DFT results

Mn2InGa in P4/mmm by TM → formation energy from the elements -0.04 eV per atom